crystal	space group	system	method	RPBE energy relative to the mixture of competing phases [meV atom⁻¹]
YHf$_2$N$_3$	P-3m1	compare: mixture	RPBE against the same mixture relaxed again	11
Ta$_4$AlC$_3$ MAX phase	-	compare: mixture	RPBE against the same mixture relaxed again	1